Relaxed structures from a DFT study of the reaction O-H* + Zr(MeCp)2Me(OMe) → O-Zr(MeCp)2(OMe)* + CH4 (first ligand exchange) on hydroxylated monoclinic ZrO2(-111), with 4.5 bridging OH per nm²

They can include metastable forms, forms that only their symmetry keeps from distorting, and reference structures, such as a clean host or a free molecule. Many lattices were held, and may come from another functional. Learned potentials proposed many of the starting structures, and made any amorphous part.

A slab (14 C, 32 H, 79 O and 37 Zr atoms), relaxed in r2SCAN+rVV10 with the first 45 atoms held:
162
Lattice="11.9703 0 0 -4.9808 11.1149 0 0 0 30" pbc="T T F"
H 0.136 2.003 6.001
H 6.455 5.707 6.001
H 0.808 9.414 6
H 7.439 2.71 6.131
H 1.79 6.416 6.131
H -3.862 10.115 6.135
O -0.314 2.757 6.399
O 6.005 6.461 6.4
O 0.357 10.167 6.4
O 7.946 3.331 6.665
O 2.297 7.037 6.664
O -3.355 10.739 6.665
O 10.665 0.424 7.316
O 5.014 4.129 7.315
O -0.636 7.834 7.316
O 4.15 0.677 7.63
O 8.146 0.699 7.563
Zr 9.684 2.355 7.648
O -1.501 4.382 7.631
O 2.496 4.404 7.561
Zr 4.033 6.059 7.648
O -3.154 8.109 7.562
O 4.819 8.087 7.63
Zr -1.617 9.764 7.648
Zr 3.741 2.632 8.046
Zr -1.91 6.337 8.046
Zr 4.411 10.042 8.046
Zr 6.226 0.108 8.101
Zr 0.575 3.813 8.1
Zr 6.894 7.518 8.101
O 1.75 2.014 8.175
O 8.07 5.719 8.178
O 2.42 9.424 8.178
Zr 0.501 0.4 8.405
Zr 6.821 4.106 8.405
Zr 1.17 7.811 8.405
O 5.89 2.14 8.743
O 0.24 5.845 8.743
O 6.559 9.55 8.743
O -0.659 2.231 9.026
O 5.661 5.936 9.027
O 0.01 9.641 9.027
O 8.57 3.07 9.241
O 2.919 6.775 9.241
O -2.731 10.48 9.24
O 3.795 3.005 9.994
O -1.849 6.721 9.988
O 4.474 10.434 9.984
O 6.679 0.204 10.324
O 1.036 3.896 10.32
O 7.354 7.604 10.314
O 0.247 0.317 10.55
O 6.562 4.019 10.546
O 0.905 7.72 10.552
Zr 5.559 2.034 10.85
Zr 6.228 9.442 10.84
Zr -0.087 5.735 10.85
O 4.245 0.463 11.036
O -1.409 4.172 11.006
O 4.917 7.87 11.012
Zr -0.282 2.341 11.173
Zr 6.036 6.044 11.167
Zr 0.387 9.756 11.193
Zr 8.617 3.558 11.26
Zr 2.967 7.25 11.252
Zr -2.677 10.965 11.28
O 9.742 1.733 11.425
O 4.091 5.424 11.41
O -1.562 9.137 11.439
Zr 8.426 0.165 11.578
Zr 2.773 3.86 11.594
Zr -2.873 7.561 11.573
O 2.462 9.283 11.844
O 1.784 1.867 11.899
O 8.094 5.582 11.886
O 7.301 2 12.122
O 1.651 5.69 12.112
O -4.001 9.402 12.105
O -1.119 6.59 12.449
O 5.202 10.286 12.431
O 4.548 2.894 12.452
O -0.216 2.869 13.181
O 6.091 6.525 13.198
O 0.448 10.218 13.221
O 8.986 3.669 13.399
O 3.339 7.339 13.387
O -2.314 11.063 13.465
O 8.104 0.042 13.677
O 2.441 3.752 13.699
O -3.196 7.468 13.682
Zr 1.532 1.783 14.032
Zr 7.832 5.485 14.026
Zr 2.222 9.164 13.971
O 0.238 0.185 14.229
O 0.919 7.577 14.235
Zr 7.777 2.08 14.336
O 6.592 3.88 14.295
Zr 2.089 5.78 14.338
Zr -3.545 9.476 14.287
Zr 4.597 3.26 14.397
Zr -1.068 7.001 14.392
Zr 5.253 10.662 14.374
O 9.825 1.511 14.81
Zr -1.355 3.581 14.763
O 0.15 5.208 14.826
O 4.178 5.214 14.824
Zr 4.958 7.235 14.787
O 6.505 8.887 14.84
O 5.86 1.486 14.899
O -1.534 8.978 14.925
Zr -0.619 10.969 14.915
O 3.328 1.76 15.105
O -2.348 5.503 15.126
O 4.001 9.151 15.105
O 0.328 2.584 15.734
O 1.21 9.902 15.672
O 6.705 6.283 15.774
O 8.672 3.155 16.04
O 2.963 6.849 16.028
H 7.208 6.984 16.206
O -3.117 10.588 16.164
H -3.967 11.05 16.164
H 0.05 1.894 16.349
H 1.75 10.41 16.283
H 8.215 3.914 16.425
H 2.5 7.618 16.384
H -0.258 8.472 16.948
H 4.805 2.335 17.228
O -0.781 10.991 17.163
H 11.472 0.384 17.29
H 1.836 2.868 17.271
H -1.063 6.907 17.256
H 6.129 0.56 17.539
H 6.67 9.755 17.51
C -0.625 7.797 17.727
H 8.413 7.789 17.712
H 4.413 3.866 18.028
C 6.9 10.725 17.969
C 0.382 11.018 17.972
H 0.802 10.015 18.108
C 2.04 2.374 18.209
C 4.565 2.793 18.193
H 0.234 7.453 18.311
Zr -2.703 10.874 18.335
C -3.041 8.309 18.509
C -1.642 8.439 18.615
C 3.322 2.205 18.776
H 5.428 2.674 18.85
H 6.301 10.818 18.882
H 5.139 0.304 18.963
H 0.006 1.933 19.001
C 1.077 1.882 19.119
C -3.651 8.919 19.636
H 7.262 8.942 19.85
C -1.39 9.203 19.784
C 3.156 1.521 20.001
C 1.76 1.335 20.222
H -0.413 9.459 20.169
C -2.625 9.46 20.43
H 3.945 1.258 20.694
H 1.301 0.905 21.099
H -2.746 9.965 21.376

A slab (14 C, 32 H, 79 O and 37 Zr atoms), relaxed in r2SCAN+rVV10 with the first 45 atoms held:
162
Lattice="11.9703 0 0 -4.9808 11.1149 0 0 0 30" pbc="T T F"
H 0.136 2.003 6.001
H 6.455 5.707 6.001
H 0.808 9.414 6
H 7.439 2.71 6.131
H 1.79 6.416 6.131
H -3.862 10.115 6.135
O -0.314 2.757 6.399
O 6.005 6.461 6.4
O 0.357 10.167 6.4
O 7.946 3.331 6.665
O 2.297 7.037 6.664
O -3.355 10.739 6.665
O 10.665 0.424 7.316
O 5.014 4.129 7.315
O -0.636 7.834 7.316
O 4.15 0.677 7.63
O 8.146 0.699 7.563
Zr 9.684 2.355 7.648
O -1.501 4.382 7.631
O 2.496 4.404 7.561
Zr 4.033 6.059 7.648
O -3.154 8.109 7.562
O 4.819 8.087 7.63
Zr -1.617 9.764 7.648
Zr 3.741 2.632 8.046
Zr -1.91 6.337 8.046
Zr 4.411 10.042 8.046
Zr 6.226 0.108 8.101
Zr 0.575 3.813 8.1
Zr 6.894 7.518 8.101
O 1.75 2.014 8.175
O 8.07 5.719 8.178
O 2.42 9.424 8.178
Zr 0.501 0.4 8.405
Zr 6.821 4.106 8.405
Zr 1.17 7.811 8.405
O 5.89 2.14 8.743
O 0.24 5.845 8.743
O 6.559 9.55 8.743
O -0.659 2.231 9.026
O 5.661 5.936 9.027
O 0.01 9.641 9.027
O 8.57 3.07 9.241
O 2.919 6.775 9.241
O -2.731 10.48 9.24
O 3.797 3.01 9.993
O -1.851 6.73 9.992
O 4.477 10.446 9.974
O 6.677 0.206 10.314
O 1.036 3.897 10.321
O 7.355 7.6 10.312
O 0.246 0.317 10.549
O 6.566 4.027 10.546
O 0.904 7.717 10.547
Zr 5.557 2.036 10.847
Zr 6.236 9.44 10.837
Zr -0.094 5.737 10.854
O 4.244 0.464 11.028
O -1.411 4.175 10.994
O 4.917 7.864 10.998
Zr -0.277 2.338 11.179
Zr 6.037 6.047 11.169
Zr 2.971 7.245 11.248
Zr 0.387 9.753 11.168
Zr 8.62 3.568 11.259
Zr -2.683 10.964 11.288
O 9.746 1.736 11.441
O 4.094 5.42 11.418
O -1.552 9.142 11.446
Zr 8.424 0.168 11.561
Zr 2.769 3.853 11.598
Zr -2.876 7.576 11.59
O 2.457 9.282 11.83
O 1.794 1.866 11.899
O 8.095 5.597 11.897
O 7.305 2.007 12.11
O 1.65 5.687 12.118
O -3.998 9.398 12.092
O 5.16 10.249 12.405
O 4.547 2.884 12.453
O -1.12 6.596 12.462
O -0.196 2.914 13.168
O 6.1 6.55 13.207
O 0.47 10.25 13.201
O 9.002 3.693 13.397
O 3.342 7.336 13.378
O -2.295 11.066 13.482
O 8.108 0.054 13.666
O 2.445 3.74 13.709
O -3.184 7.509 13.714
O 0.206 0.2 14.008
Zr 1.541 1.766 14.047
Zr 7.842 5.508 14.036
Zr 2.24 9.163 13.952
O 0.924 7.597 14.237
Zr 7.796 2.098 14.313
O 6.601 3.89 14.261
Zr 2.095 5.779 14.331
Zr 5.251 10.68 14.33
Zr 4.608 3.264 14.394
Zr -1.069 7.032 14.402
Zr -3.583 9.54 14.353
Zr -1.333 3.594 14.747
O 9.84 1.528 14.781
O 0.161 5.219 14.842
O 4.173 5.216 14.811
Zr 4.961 7.249 14.783
O 6.478 8.927 14.848
O 5.898 1.499 14.909
Zr -0.559 10.97 14.851
O -1.505 9.023 14.959
O 3.365 1.743 15.119
O -2.34 5.521 15.133
O 3.998 9.152 15.076
O 0.317 2.53 15.713
O 1.263 9.932 15.674
O 6.674 6.258 15.775
O 8.685 3.151 16.04
O 2.971 6.861 16.025
H 0.066 1.742 16.211
H 1.811 10.55 16.168
O -3.363 10.65 16.165
H 8.233 3.905 16.438
H 7.153 6.75 16.449
H 2.509 7.639 16.363
H -3.208 7.72 16.651
H -0.05 8.272 16.802
H -0.63 6.612 17.139
H 1.927 2.668 17.218
O -0.709 10.924 17.179
H 9.447 0.712 17.266
H 5.641 10.471 17.312
C -0.445 7.604 17.576
C -2.991 8.077 17.65
H 3.916 10.146 17.558
C 4.712 10.87 17.734
H 6.137 0.474 17.799
H 4.75 2.369 17.785
Zr -2.638 10.638 17.935
C 1.923 2.089 18.128
H 0.829 9.859 18.091
C 0.387 10.858 18.079
C -1.696 8.131 18.202
H -0.203 1.416 18.292
H 0.34 7.46 18.323
H 6.974 8.638 18.469
C 8.047 8.566 18.601
C 0.808 1.418 18.679
C 4.349 2.57 18.784
H 4.852 11.018 18.806
H 4.223 3.654 18.87
C 3.031 1.895 18.978
H 0.064 11.104 19.097
H 5.09 2.261 19.523
C -1.827 8.682 19.505
C -3.195 8.912 19.763
C 1.23 0.782 19.869
C 2.61 1.065 20.046
H -1.013 8.836 20.204
H 0.599 0.222 20.541
H -3.608 9.278 20.689
H 3.226 0.729 20.872

A slab (14 C, 32 H, 79 O and 37 Zr atoms), relaxed in r2SCAN+rVV10 with the first 45 atoms held:
162
Lattice="11.9703 0 0 -4.9808 11.1149 0 0 0 30" pbc="T T F"
H 0.136 2.003 6.001
H 6.455 5.707 6.001
H 0.808 9.414 6
H 7.439 2.711 6.131
H 1.79 6.416 6.131
H -3.862 10.115 6.135
O -0.314 2.757 6.399
O 6.005 6.461 6.4
O 0.357 10.167 6.4
O 7.946 3.331 6.665
O 2.297 7.037 6.664
O -3.355 10.739 6.665
O 10.665 0.424 7.316
O 5.014 4.129 7.315
O -0.636 7.834 7.316
O 4.149 0.677 7.63
O 8.146 0.699 7.563
Zr 9.684 2.355 7.648
O -1.501 4.382 7.631
O 2.496 4.404 7.561
Zr 4.033 6.059 7.648
O -3.155 8.109 7.562
O 4.819 8.087 7.63
Zr -1.617 9.764 7.648
Zr 3.741 2.632 8.046
Zr -1.91 6.337 8.046
Zr 4.411 10.042 8.046
Zr 6.226 0.108 8.101
Zr 0.575 3.813 8.1
Zr 6.894 7.518 8.101
O 1.751 2.014 8.175
O 8.07 5.719 8.178
O 2.42 9.424 8.178
Zr 0.501 0.4 8.405
Zr 6.821 4.106 8.405
Zr 1.17 7.811 8.405
O 5.89 2.14 8.743
O 0.24 5.845 8.743
O 6.559 9.55 8.743
O -0.659 2.231 9.026
O 5.661 5.936 9.027
O 0.01 9.641 9.027
O 8.57 3.07 9.241
O 2.919 6.775 9.241
O -2.731 10.48 9.241
O 3.809 3.024 9.976
O -1.86 6.711 9.986
O 4.467 10.431 9.999
O 6.692 0.192 10.317
O 1.019 3.901 10.308
O 7.35 7.597 10.325
O 0.235 0.315 10.545
O 6.569 4.018 10.549
O 0.916 7.733 10.546
Zr 5.568 2.026 10.842
Zr -0.095 5.737 10.838
Zr 6.22 9.452 10.862
O 4.247 0.462 10.997
O 4.917 7.879 11.02
O -1.407 4.164 11.058
Zr -0.278 2.337 11.174
Zr 6.041 6.039 11.178
Zr 0.389 9.755 11.167
Zr -2.681 10.966 11.248
Zr 8.616 3.536 11.29
Zr 2.971 7.27 11.26
O 9.743 1.727 11.435
O 4.095 5.439 11.418
O -1.559 9.134 11.415
Zr 8.431 0.162 11.605
Zr 2.775 3.868 11.555
Zr -2.886 7.572 11.581
O 1.793 1.879 11.84
O 8.105 5.55 11.916
O 2.455 9.3 11.902
O 7.296 1.986 12.117
O 1.653 5.701 12.085
O -4.003 9.409 12.101
O 4.529 2.876 12.416
O -1.131 6.596 12.418
O 5.216 10.315 12.487
O -0.218 2.77 13.212
O 6.09 6.542 13.202
O 0.463 10.28 13.181
O 3.345 7.358 13.388
O -2.323 11.066 13.382
O 8.991 3.593 13.527
O 2.466 3.76 13.645
O 8.172 0.113 13.739
O -3.235 7.459 13.681
Zr 1.566 1.76 13.99
Zr 7.839 5.477 14.047
Zr 2.165 9.188 14.031
O 6.549 3.889 14.217
O 0.93 7.587 14.175
O 0.235 0.184 14.254
Zr 2.13 5.793 14.292
Zr -1.076 6.997 14.344
Zr -3.569 9.498 14.32
Zr 7.701 2.079 14.396
Zr 4.569 3.264 14.352
Zr 5.261 10.695 14.455
O -1.49 8.94 14.729
O 5.789 1.481 14.802
Zr -1.213 3.642 14.822
O 0.178 5.24 14.757
O 4.175 5.227 14.809
Zr 4.963 7.253 14.778
O 6.464 8.911 14.831
Zr -0.696 10.949 14.775
O 3.33 1.753 15.114
O -2.334 5.494 15.102
O 3.975 9.167 15.099
O 9.746 1.595 15.299
O 0.62 2.67 15.607
O 0.942 9.872 15.718
O 6.695 6.268 15.782
O 2.942 6.852 16.017
O -2.7 10.504 16.018
O 7.957 3.019 16.335
H 7.197 6.881 16.334
H 3.015 11.017 16.293
H 2.48 7.598 16.421
H 1.457 10.356 16.393
H 1.758 0.01 16.545
H 0.861 2.721 16.535
H -0.397 1.008 16.591
H 7.298 3.655 16.633
O -1.353 3.661 16.981
H 0.196 5.01 17.248
C 7.812 0.306 17.291
H 6.813 0.756 17.331
H 5.04 9.967 17.257
H -1.437 5.672 17.474
C 11.421 0.607 17.588
Zr 9.367 1.975 17.643
C -0.804 4.79 17.638
C 5.771 10.478 17.874
H 2.188 1.86 17.98
H 2.893 10.588 17.997
H 5.821 2.76 18.342
H 6.474 4.414 18.387
H 0.932 2.936 18.606
C 0.395 0.831 18.65
C 1.39 1.946 18.734
H -0.721 4.615 18.713
C 6.381 3.479 18.949
C 6.257 10.004 19.089
H 9.032 4.714 19.207
C 7.712 2.938 19.357
C 8.92 3.669 19.461
H 5.915 9.113 19.603
C -4.724 10.903 19.56
H 1.887 1.951 19.708
H 7.274 0.805 19.796
C 7.992 1.611 19.763
H 5.769 3.703 19.829
C 9.933 2.798 19.932
C 9.357 1.521 20.112
H -1.001 3.043 20.116
H 9.889 0.629 20.412
H -4.177 10.811 20.492

A slab (14 C, 32 H, 79 O and 37 Zr atoms), relaxed in r2SCAN+rVV10 with the first 45 atoms held:
162
Lattice="11.9703 0 0 -4.9808 11.1149 0 0 0 30" pbc="T T F"
H 0.136 2.003 6.001
H 6.455 5.707 6.001
H 0.808 9.414 6
H 7.439 2.711 6.131
H 1.79 6.416 6.131
H -3.862 10.115 6.135
O -0.314 2.757 6.399
O 6.005 6.461 6.4
O 0.357 10.167 6.4
O 7.946 3.331 6.665
O 2.297 7.037 6.664
O -3.355 10.739 6.665
O 10.665 0.424 7.316
O 5.014 4.129 7.315
O -0.636 7.834 7.316
O 4.149 0.677 7.63
O 8.146 0.699 7.563
Zr 9.684 2.355 7.648
O -1.501 4.382 7.631
O 2.496 4.404 7.561
Zr 4.033 6.059 7.648
O -3.155 8.109 7.562
O 4.819 8.087 7.63
Zr -1.617 9.764 7.648
Zr 3.741 2.632 8.046
Zr -1.91 6.337 8.046
Zr 4.411 10.042 8.046
Zr 6.226 0.108 8.101
Zr 0.575 3.813 8.1
Zr 6.894 7.518 8.101
O 1.751 2.014 8.175
O 8.07 5.719 8.178
O 2.42 9.424 8.178
Zr 0.501 0.4 8.405
Zr 6.821 4.106 8.405
Zr 1.17 7.811 8.405
O 5.89 2.14 8.743
O 0.24 5.845 8.743
O 6.559 9.55 8.743
O -0.659 2.231 9.026
O 5.661 5.936 9.027
O 0.01 9.641 9.027
O 8.57 3.07 9.241
O 2.919 6.775 9.241
O -2.731 10.48 9.241
O 3.803 3.024 9.98
O -1.857 6.709 9.989
O 4.47 10.427 9.992
O 6.686 0.19 10.313
O 1.024 3.905 10.316
O 7.355 7.602 10.323
O 0.239 0.314 10.548
O 6.566 4.021 10.548
O 0.913 7.726 10.545
Zr 5.561 2.03 10.841
Zr -0.091 5.736 10.842
Zr 6.231 9.447 10.853
O 4.248 0.462 11.007
O -1.407 4.164 11.047
O 4.917 7.878 11.012
Zr -0.282 2.343 11.189
Zr 6.04 6.044 11.174
Zr 0.39 9.749 11.168
Zr 8.618 3.542 11.282
Zr 2.971 7.268 11.262
Zr -2.68 10.966 11.253
O 9.741 1.724 11.437
O 4.094 5.44 11.421
O -1.561 9.133 11.412
Zr 8.425 0.155 11.584
Zr 2.775 3.871 11.568
Zr -2.878 7.569 11.586
O 1.79 1.88 11.851
O 8.101 5.56 11.901
O 2.451 9.29 11.889
O 7.296 1.988 12.102
O 1.654 5.704 12.104
O -3.999 9.406 12.114
O 4.533 2.888 12.424
O -1.119 6.594 12.431
O 5.215 10.304 12.461
O -0.22 2.79 13.223
O 6.09 6.55 13.198
O 0.448 10.236 13.188
O 3.345 7.372 13.399
O -2.308 11.067 13.387
O 8.98 3.62 13.489
O 8.124 0.066 13.698
O 2.46 3.76 13.666
O -3.225 7.455 13.686
Zr 1.552 1.774 13.992
Zr 7.841 5.476 14.028
Zr 2.178 9.19 14.033
O 0.932 7.578 14.225
O 0.26 0.173 14.266
Zr 7.73 2.059 14.34
O 6.559 3.891 14.257
Zr 2.12 5.792 14.315
Zr -3.545 9.495 14.323
Zr 4.577 3.262 14.366
Zr -1.064 6.966 14.367
Zr 5.261 10.704 14.408
O 5.787 1.472 14.772
O 0.188 5.205 14.831
O 4.18 5.233 14.814
Zr 4.963 7.261 14.783
O -1.483 8.917 14.774
Zr -0.684 10.951 14.781
Zr -1.284 3.571 14.885
O 6.494 8.913 14.885
O 9.787 1.554 15.02
O 3.32 1.765 15.13
O -2.342 5.468 15.105
O 3.987 9.19 15.124
O 0.541 2.565 15.669
O 1.008 9.925 15.736
O 6.709 6.282 15.781
O 2.973 6.861 16.033
O -2.64 10.542 16.03
O 8.095 2.972 16.246
H 7.219 6.958 16.244
H 1.896 0.186 16.426
H 7.478 3.693 16.411
H 2.513 7.617 16.42
H 1.511 10.469 16.369
H 0.962 2.926 16.452
H 8.038 0.214 16.644
H -0.283 0.788 16.839
O -1.507 3.691 17.099
H 5.807 4.558 17.177
H -0.135 5.241 17.248
H 6.625 1.092 17.291
H 5.434 2.813 17.336
C 7.584 0.639 17.551
H -1.81 5.682 17.626
C -1.061 4.885 17.718
H 4.738 10.28 17.709
C 11.246 0.776 17.826
C 5.655 3.737 17.886
Zr 9.107 2.271 18.18
H 0.805 3.355 18.221
H 2.452 10.937 18.265
C 5.225 11.06 18.279
H 8.077 5.342 18.378
H 4.758 3.984 18.465
H 1.767 1.963 18.732
C 6.826 3.561 18.799
H -0.857 4.722 18.782
C -0.339 1.636 18.894
C 0.854 2.533 18.938
C 7.916 4.444 18.959
C 9.893 0.316 19.608
C 7.009 2.498 19.719
H 6.345 1.652 19.835
H 0.966 2.986 19.926
C 10.791 1.345 19.984
C 8.757 3.946 19.988
H 4.148 10.987 20.229
H 9.643 4.423 20.38
C 8.172 2.751 20.473
H 10.845 1.828 20.951
H 8.54 2.142 21.283

A slab (14 C, 32 H, 79 O and 37 Zr atoms), relaxed in r2SCAN+rVV10 with the first 45 atoms held:
162
Lattice="11.9703 0 0 -4.9808 11.1149 0 0 0 30" pbc="T T F"
H 0.136 2.003 6.001
H 6.455 5.707 6.001
H 0.808 9.414 6
H 7.439 2.711 6.131
H 1.79 6.416 6.131
H -3.862 10.115 6.135
O -0.314 2.757 6.399
O 6.005 6.461 6.4
O 0.357 10.167 6.4
O 7.946 3.331 6.665
O 2.297 7.037 6.664
O -3.355 10.739 6.665
O 10.665 0.424 7.316
O 5.014 4.129 7.315
O -0.636 7.834 7.316
O 4.149 0.677 7.63
O 8.146 0.699 7.563
Zr 9.684 2.355 7.648
O -1.501 4.382 7.631
O 2.496 4.404 7.561
Zr 4.033 6.059 7.648
O -3.155 8.109 7.562
O 4.819 8.087 7.63
Zr -1.617 9.764 7.648
Zr 3.741 2.632 8.046
Zr -1.91 6.337 8.046
Zr 4.411 10.042 8.046
Zr 6.226 0.108 8.101
Zr 0.575 3.813 8.1
Zr 6.894 7.518 8.101
O 1.751 2.014 8.175
O 8.07 5.719 8.178
O 2.42 9.424 8.178
Zr 0.501 0.4 8.405
Zr 6.821 4.106 8.405
Zr 1.17 7.811 8.405
O 5.89 2.14 8.743
O 0.24 5.845 8.743
O 6.559 9.55 8.743
O -0.659 2.231 9.026
O 5.661 5.936 9.027
O 0.01 9.641 9.027
O 8.57 3.07 9.241
O 2.919 6.775 9.241
O -2.731 10.48 9.241
O 3.803 3.022 9.98
O -1.856 6.71 9.989
O 4.469 10.424 9.993
O 6.687 0.191 10.315
O 1.024 3.906 10.316
O 7.355 7.602 10.323
O 0.238 0.313 10.549
O 6.566 4.02 10.548
O 0.914 7.727 10.546
Zr 5.563 2.029 10.84
Zr -0.091 5.737 10.842
Zr 6.232 9.446 10.852
O 4.249 0.462 11.009
O -1.407 4.165 11.042
O 4.918 7.877 11.014
Zr -0.284 2.343 11.189
Zr 6.039 6.044 11.174
Zr 0.39 9.749 11.169
Zr 8.619 3.544 11.281
Zr 2.972 7.269 11.263
Zr -2.68 10.964 11.253
O 9.739 1.724 11.433
O 4.093 5.44 11.42
O -1.56 9.133 11.411
Zr 8.426 0.154 11.586
Zr 2.773 3.872 11.567
Zr -2.877 7.569 11.587
O 1.79 1.878 11.848
O 8.1 5.562 11.899
O 2.451 9.29 11.892
O 7.298 1.989 12.108
O 1.653 5.706 12.105
O -3.999 9.404 12.116
O 4.532 2.889 12.418
O -1.117 6.592 12.434
O 5.216 10.303 12.459
O -0.228 2.787 13.222
O 6.088 6.542 13.2
O 0.447 10.233 13.192
O 3.345 7.371 13.401
O -2.309 11.062 13.387
O 8.987 3.627 13.48
O 8.124 0.065 13.701
O 2.454 3.756 13.665
O -3.222 7.453 13.687
Zr 1.548 1.77 13.985
Zr 7.843 5.477 14.026
Zr 2.18 9.191 14.036
O 0.933 7.578 14.241
O 0.263 0.17 14.277
Zr 7.735 2.066 14.338
O 6.565 3.886 14.253
Zr 2.117 5.79 14.315
Zr -3.542 9.491 14.328
Zr 4.581 3.26 14.356
Zr -1.062 6.961 14.371
Zr 5.265 10.693 14.407
O 5.797 1.48 14.774
O 0.187 5.192 14.836
O 4.175 5.225 14.808
Zr 4.964 7.253 14.788
O -1.48 8.913 14.78
Zr -0.683 10.951 14.783
Zr -1.299 3.558 14.897
O 6.495 8.905 14.881
O 9.802 1.539 15.007
O 3.325 1.764 15.12
O -2.343 5.475 15.12
O 3.986 9.186 15.13
O 0.552 2.548 15.683
O 1.014 9.941 15.746
O 6.694 6.25 15.778
O 2.976 6.851 16.036
O -2.63 10.544 16.032
O 8.25 3.067 16.199
H 1.041 3.102 16.297
H 7.207 6.881 16.296
H 1.913 0.196 16.422
H 7.672 3.813 16.4
H 2.516 7.606 16.423
H 1.51 10.514 16.357
H 7.955 0.377 16.611
H -0.243 0.746 16.859
O -1.417 3.694 17.126
H 6.597 1.335 17.263
H -0.765 5.633 17.424
H 8.911 5.845 17.428
C 7.523 0.817 17.523
H 0.505 4.419 17.534
H 4.617 10.326 17.516
C 11.24 0.685 17.823
C -0.553 4.61 17.758
H 6.399 4.123 18.047
Zr 9.191 2.298 18.188
H 1.397 2.457 18.206
C 5.137 11.022 18.162
H 2.331 11.113 18.22
C 8.653 5.937 18.488
H 7.806 6.623 18.58
C 7.145 3.858 18.789
H -0.665 4.571 18.846
C -0.341 1.434 18.967
H -2.469 6.389 19.004
C 8.297 4.615 19.088
C 0.948 2.166 19.156
C 9.771 0.2 19.504
C 7.105 2.725 19.634
H 1.665 1.506 19.656
H 6.334 1.969 19.65
H 0.842 3.059 19.777
C 10.715 1.13 19.994
C 9 3.915 20.103
H 3.961 10.891 20.053
C 8.243 2.767 20.46
H 9.911 4.249 20.584
H 10.753 1.536 20.997
H 8.484 2.06 21.239

A slab (14 C, 32 H, 79 O and 37 Zr atoms), relaxed in r2SCAN+rVV10 with the first 45 atoms held:
162
Lattice="11.9703 0 0 -4.9808 11.1149 0 0 0 30" pbc="T T F"
H 0.136 2.003 6.001
H 6.455 5.707 6.001
H 0.808 9.414 6
H 7.439 2.71 6.131
H 1.79 6.416 6.131
H -3.862 10.115 6.135
O -0.314 2.757 6.399
O 6.005 6.461 6.4
O 0.357 10.167 6.4
O 7.946 3.331 6.665
O 2.297 7.037 6.664
O -3.355 10.739 6.665
O 10.665 0.424 7.316
O 5.014 4.129 7.315
O -0.636 7.834 7.316
O 4.15 0.677 7.63
O 8.146 0.699 7.563
Zr 9.684 2.355 7.648
O -1.501 4.382 7.631
O 2.496 4.404 7.561
Zr 4.033 6.059 7.648
O -3.154 8.109 7.562
O 4.819 8.087 7.63
Zr -1.617 9.764 7.648
Zr 3.741 2.632 8.046
Zr -1.91 6.337 8.046
Zr 4.411 10.042 8.046
Zr 6.226 0.108 8.101
Zr 0.575 3.813 8.1
Zr 6.894 7.518 8.101
O 1.75 2.014 8.175
O 8.07 5.719 8.178
O 2.42 9.424 8.178
Zr 0.501 0.4 8.405
Zr 6.821 4.106 8.405
Zr 1.17 7.811 8.405
O 5.89 2.14 8.743
O 0.24 5.845 8.743
O 6.559 9.55 8.743
O -0.659 2.231 9.026
O 5.661 5.936 9.027
O 0.01 9.641 9.027
O 8.57 3.07 9.241
O 2.919 6.775 9.241
O -2.731 10.48 9.24
O 3.798 3.009 9.991
O -1.851 6.722 9.986
O 4.467 10.425 9.995
O 6.691 0.196 10.327
O 1.035 3.899 10.315
O 7.349 7.61 10.318
O 0.24 0.316 10.547
O 6.561 4.017 10.547
O 0.912 7.724 10.548
Zr 5.563 2.029 10.845
Zr -0.087 5.734 10.844
Zr 6.223 9.447 10.856
O 4.247 0.464 11.011
O -1.407 4.17 11.006
O 4.913 7.872 11.021
Zr -0.284 2.341 11.17
Zr 6.036 6.046 11.168
Zr 0.39 9.75 11.17
Zr 8.618 3.559 11.262
Zr 2.966 7.253 11.267
Zr -2.682 10.971 11.262
O 9.742 1.73 11.428
O 4.09 5.426 11.419
O -1.559 9.14 11.423
Zr 8.436 0.152 11.606
Zr 2.771 3.859 11.589
Zr -2.877 7.57 11.578
O 1.773 1.875 11.887
O 8.089 5.586 11.878
O 2.446 9.279 11.893
O 7.308 1.995 12.123
O 1.647 5.692 12.114
O -3.998 9.407 12.111
O 4.546 2.879 12.445
O -1.117 6.587 12.436
O 5.206 10.286 12.467
O -0.202 2.874 13.189
O 6.087 6.53 13.2
O 0.44 10.242 13.197
O 8.987 3.697 13.399
O 3.328 7.342 13.403
O -2.31 11.078 13.398
O 8.08 0.037 13.717
O 2.457 3.751 13.691
O -3.207 7.459 13.683
Zr 1.525 1.784 14.038
Zr 7.839 5.495 14.025
Zr 2.189 9.18 14.027
O 0.262 0.167 14.252
Zr 7.767 2.091 14.315
O 6.591 3.884 14.282
Zr 2.105 5.777 14.343
O 0.93 7.588 14.285
Zr -3.541 9.498 14.312
Zr 4.601 3.257 14.386
Zr -1.062 6.967 14.375
Zr 5.259 10.675 14.434
O 9.828 1.554 14.694
Zr -1.339 3.568 14.762
O 0.164 5.205 14.816
O 4.186 5.212 14.822
Zr 4.964 7.233 14.788
O -1.471 8.93 14.8
Zr -0.684 10.949 14.784
O 5.846 1.488 14.885
O 6.525 8.876 14.866
O 3.33 1.756 15.122
O -2.344 5.482 15.143
O 3.988 9.139 15.108
O 0.385 2.59 15.719
O 6.705 6.265 15.782
O 1.057 9.981 15.782
O -2.655 10.55 16.04
O 8.664 3.103 16.06
O 2.98 6.83 16.053
H 1.567 10.676 16.216
H 7.223 6.916 16.271
H 8.197 3.86 16.437
H 2.517 7.593 16.42
H 1.906 0.164 16.522
H 0.436 2.097 16.555
H 6.253 10.355 16.732
H 10.379 0.852 16.784
H 2.41 2.904 17.335
C 5.599 11.025 17.306
H 4.652 10.512 17.502
H -3.826 9.023 17.656
H -1.636 4.018 17.775
H 0.112 3.878 18.028
O 1.285 1.406 18.192
C 2.317 2.363 18.283
H -1.626 10.468 18.31
H 3.276 1.873 18.488
C -0.853 3.957 18.535
H 9.022 1.924 18.569
C -4.083 9.238 18.686
H 5.778 8.525 18.87
H 2.114 3.085 19.083
H -0.854 4.905 19.083
Zr -0.151 0.418 19.152
C 6.642 8.993 19.323
C 9.752 1.92 19.368
C -1.79 10.225 19.362
C -1.129 2.817 19.463
H -1.14 9.378 19.608
C -3.217 9.865 19.606
H -1.475 11.069 19.981
C 9.789 1.042 20.482
C -0.403 2.472 20.633
C 6.726 9.486 20.638
H 9.084 0.248 20.689
C -3.95 10.056 20.805
H 0.491 2.969 20.991
C 10.907 1.395 21.271
H 5.943 9.457 21.383
H -3.565 10.508 21.711
H 11.211 0.923 22.195
